| Formula | Symmetry | System | Functional | Result |
|---|---|---|---|---|
| NiBaK$_2$O$_3$ | #123 | - | r2SCAN+U | modulus of rigidity 23 GPa; Young's modulus 60 GPa |
| In$_2$C$_3$Te$_3$ | #164 | - | r2SCAN+rVV10 | mass density 5.40 g/cm3; energy relative to competing phases 34 meV/atom; E$_{coh}$ 4.72 eV/atom |
| TiZnCu$_2$Se$_4$ | #82 | temperature: 300 | Boltzmann equation in PET-MAD, on a structure that the potential relaxed and DFT didn't | average κ$_L$ at 300 K (MLIP, BTE) 3.56 W m-1 K-1; lattice thermal conductivity (LTC) along the highest-LTC direction, MLFF-based BTE, 300 K 3.60 W m-1 K-1; lattice thermal conductivity along the least conductive direction at 300 K (BTE, machine-learned potential) 3.54 W m-1 K-1; lattice thermal conductivity anisotropy ratio κ$_{max}$/κ$_{min}$ at 300 K (BTE, machine-learned potential) 1.02; average lattice thermal conductivity without isotope scattering at 300 K from the Boltzmann transport equation with a machine-learned interatomic potential 3.59 W m-1 K-1; mean relative phonon linewidth at 300 K (BTE, machine-learning potential) 3.14 % |
| Ag$_2$GeO$_3$ | #86 | - | HSE06 | calculated E$_g$^dir 1.60 eV |
| BeCl2 | I-42d | - | r2SCAN+rVV10 | bulk modulus K 22 GPa |
| NbNpO$_6$ | #148 | - | r2SCAN | modulus of rigidity 47 GPa; Young's modulus 96 GPa |
| GaPd$_2$Li | #194 | - | r2SCAN | mass density 7.60 g/cm3; energy relative to competing phases 188 meV/atom; E$_{coh}$ 3.67 eV/atom; density of states at the Fermi level 0.30 per eV per atom |
| Bi$_2$Sr$_7$F$_{10}$ | #139 | (103) face | r2SCAN | WF 2.40 eV |
| MgNiO2 | R-3m | temperature: 300, grain: 20, mass of: Mg, mass: 58.7 | Boltzmann equation in r2SCAN+U, with Mg's mass set to 58.7 | r2SCAN+U BTE mode-averaged phonon linewidth normalized by frequency at 300 K with mass substitution on one element 1.68 %; fraction of κ$_L$ due to wave-like tunneling at 300 K from the r2SCAN+U Boltzmann transport equation with one element's atomic mass altered 0.99 %; proportion of heat-carrying phonon scattering caused by 4-phonon interactions at 300 K (Peierls-Boltzmann equation, r2SCAN with a Hubbard U correction, one element assigned a different mass) 5.6 %; mean free path above which phonons carry half of the heat at 300 K (Boltzmann transport equation, r²SCAN+U, altered mass for one element) 75.0 nm |
| Mo$_3$C$_2$ | #12 | - | PBEsol with the coupling to phonons | Sommerfeld coefficient 14.24 mJ/(mol K²) |
| AcSbSe$_3$ | #14 | - | r2SCANh | electronic contribution to the dielectric constant 7.85; frequency of the softest optical mode at the Brillouin-zone center 39 1/cm; highest zone-centre vibrational frequency including the LO shift 238 1/cm |
| Mg$_3$TeO$_6$ | #148 | - | G0W0 from r2SCAN | calculated E$_g$,dir − E$_g$ (G0W0, no excitonic effects) 0.24 eV |